Calculated properties

rutile-type WO₂ by PW91 -> lowest Γ-point phonon frequency excluding acoustic modes (imaginary reported as negative) 138.5 cm⁻¹
cuprite (Cu₂O), uniaxial [111] strain of -3% by PBE+U -> lowest Γ-point phonon frequency excluding acoustic modes (imaginary reported as negative) 54.71 cm⁻¹
pyrochlore Ca₂Ta₂O₇ by PBE -> lowest Γ-point phonon frequency excluding acoustic modes (imaginary reported as negative) 50.82 cm⁻¹, ε∞ (isotropic average) 4.901, polarization-averaged long-wavelength refractive index 2.214, birefringence (ne − no) 0.000
ScTaSbP [P6̄m2, No. 187] by PET-OMat-S (machine-learned potential) -> lowest Γ-point phonon frequency excluding acoustic modes (imaginary reported as negative) 73.17 cm⁻¹
CsAu3Se2 [P-3m1], -2.25% biaxial strain in the (10-10) plane, other dimensions held by r2SCAN -> lowest Γ-point phonon frequency excluding acoustic modes (imaginary reported as negative) 38.93 cm⁻¹
Bi₂Te₂Se [R3̄m, No. 166], -4.5% equibiaxial strain in (0001) by LDA -> lowest Γ-point phonon frequency excluding acoustic modes (imaginary reported as negative) 43.32 cm⁻¹
cubic RbPbI₃ by MS2 -> lowest Γ-point phonon frequency excluding acoustic modes (imaginary reported as negative) -28.89 cm⁻¹
CaCdZnS3 [P3m1], +2% biaxial strain in the (0001) plane, other dimensions held by PBE -> lowest Γ-point phonon frequency excluding acoustic modes (imaginary reported as negative) 41.84 cm⁻¹, ε∞ (isotropic average) 5.266, polarization-averaged long-wavelength refractive index 2.295
Ge₃Si [P3m1, No. 156] by PET-OMat-S (machine-learned potential) -> lowest Γ-point phonon frequency excluding acoustic modes (imaginary reported as negative) 63.62 cm⁻¹
Pb₂ZrNbO₆ [P4mm, No. 99] by MACE-MPA-0 (machine-learned potential) -> lowest Γ-point phonon frequency excluding acoustic modes (imaginary reported as negative) 20.80 cm⁻¹
HfSiC₂ [R3m, No. 160] by PET-OMat-S (machine-learned potential) -> lowest Γ-point phonon frequency excluding acoustic modes (imaginary reported as negative) 128.5 cm⁻¹
LiAgO [F4̄3m, No. 216] by SevenNet-0 (machine-learned potential) -> lowest Γ-point phonon frequency excluding acoustic modes (imaginary reported as negative) 123.2 cm⁻¹
MgIr₂O₄ [Fd3̄m, No. 227], +3% biaxial (001) strain at constant perpendicular cell length by PBEsol -> lowest Γ-point phonon frequency excluding acoustic modes (imaginary reported as negative) 127.3 cm⁻¹
P2Pd [I4/mmm] by r2SCAN+rVV10 -> lowest Γ-point phonon frequency excluding acoustic modes (imaginary reported as negative) -233.6 cm⁻¹
Y₂TaNbO₈ [C2, No. 5], uniaxial [001] strain of +0.75% by MACE-MPA-0 (machine-learned potential) -> lowest Γ-point phonon frequency excluding acoustic modes (imaginary reported as negative) 107.7 cm⁻¹
hcp Re [P6₃/mmc, No. 194], uniaxial [11̄00] strain of -0.8% by EAM (force field) -> lowest Γ-point phonon frequency excluding acoustic modes (imaginary reported as negative) 124.9 cm⁻¹
YGaN₂ [I4₁/amd, No. 141] by LDA -> lowest Γ-point phonon frequency excluding acoustic modes (imaginary reported as negative) -247.0 cm⁻¹
InTe [P6̄m2, No. 187] by SevenNet-0+D3(BJ) (machine-learned potential) -> lowest Γ-point phonon frequency excluding acoustic modes (imaginary reported as negative) 10.38 cm⁻¹
Li2AuNbO4 [P-6m2] by MACE-MPA-0 (machine-learned potential) -> lowest Γ-point phonon frequency excluding acoustic modes (imaginary reported as negative) -43.43 cm⁻¹
AgReS₄ [I4₁/amd, No. 141] by PBE -> lowest Γ-point phonon frequency excluding acoustic modes (imaginary reported as negative) -42.38 cm⁻¹
Li₂AgF₄ [Cmmm, No. 65] by SevenNet-0 (machine-learned potential) -> lowest Γ-point phonon frequency excluding acoustic modes (imaginary reported as negative) -68.87 cm⁻¹
NiSi₂ [Fm3̄m, No. 225], +1.5% biaxial (001) strain at constant perpendicular cell length by MACE-MPA-0 (machine-learned potential) -> lowest Γ-point phonon frequency excluding acoustic modes (imaginary reported as negative) 244.1 cm⁻¹
Al₂PAs [R3m, No. 160], uniaxial [112̄0] strain of +1.5%, laterally clamped by PBE -> lowest Γ-point phonon frequency excluding acoustic modes (imaginary reported as negative) 90.84 cm⁻¹
PbCdSe₂ [P4/mmm, No. 123] by PBEsol -> lowest Γ-point phonon frequency excluding acoustic modes (imaginary reported as negative) 29.62 cm⁻¹